Calculated properties

formula	theory	remark	thermodynamic threshold energy at 0 K [eV]
the gas-phase dissociative electron attachment e⁻ + BCl2(OSiH3) → BCl2⁻ + SiH3O	ωB97M-V//ωB97X-D3(BJ)	not checked against measurements	5.03
gas-phase DI channel e⁻ + SbH$_{2}$F → 2e⁻ + SbH$_{2}$⁺ + F	r2SCAN-D4//ωB97X-D3(BJ)	not checked against measurements	13.16
dissociation of an isolated Ge(O)H molecule into GeO and H⁻ upon capture of a free electron	B2GP-PLYP-D3(BJ)//ωB97X-D3(BJ)	not checked against measurements	-0.10
process GaFCl$_{2}$(g) + e⁻ → GaCl$_{2}$(g) + F⁺(g) + 2e⁻	r2SCAN-D4//ωB97X-D3(BJ)	not checked against measurements	22.63
gas-phase dissociative ionization e⁻ + Zr(OMe)4(OH2) → Zr(OMe)3(OH2)⁺ + OCH3 + 2 e⁻	ωB97M-V//ωB97X-D3(BJ)	not checked against measurements	9.36
gas-phase ion-pair formation e⁻ + pyrrolidine → C4H8N⁺ (SMILES [CH]1CCCN1) + H⁻ + e⁻	PBE0-D3(BJ)//ωB97X-D3(BJ)	not checked against measurements	8.38
F⁻ formation from gaseous FeF$_{3}$ by electron-induced ion-pair dissociation, leaving FeF$_{2}$⁺	PBE0-D3(BJ)//ωB97X-D3(BJ)	not checked against measurements	10.97
process HfFCl(g) + e⁻ → HfF(g) + Cl⁺(g) + 2e⁻	PBE0-D3(BJ)//ωB97X-D3(BJ)	not checked against measurements	18.02
gas-phase dissociative electron attachment e⁻ + ZrEtCl → ZrEt + Cl⁻	ωB97M-V//ωB97X-D3(BJ)	not checked against measurements; a ground state's spin is unsure	1.68
the gas-phase dissociative ionization e⁻ + LaCl2(SH) → LaCl2 + SH⁺ + 2 e⁻	ωB97M-V//ωB97X-D3(BJ)	not checked against measurements	14.44
gas-phase negative ion formation via e⁻ + IrHF$_{3}$ → IrHF$_{2}$⁻ + F	PBE0-D3(BJ)//ωB97X-D3(BJ)	not checked against measurements	0.49
dissociation of an isolated WF$_{2}$ molecule into WF and F⁻ upon capture of a free electron	ωB97M-V//ωB97X-D3(BJ)	not checked against measurements; a ground state's spin is unsure	3.27
dissociation of an isolated SrH$_{2}$ molecule into SrH and H⁻ upon capture of a free electron	CCSD(T)//ωB97X-D3(BJ)	not checked against measurements	1.66
Ge(NH$_{2}$)(g) + e⁻ → Ge(g) + NH$_{2}$⁻(g)	r2SCAN-D4//ωB97X-D3(BJ)	not checked against measurements; an atom's spin-orbit lowering may be too small	3.08
gas-phase DI channel e⁻ + W(O)H → 2e⁻ + WO⁺ + H	r2SCAN-D4//ωB97X-D3(BJ)	not checked against measurements	10.68
gas-phase DI channel e⁻ + SeI$_{2}$ → 2e⁻ + SeI⁺ + I	r2SCAN-D4//ωB97X-D3(BJ)	not checked against measurements	10.19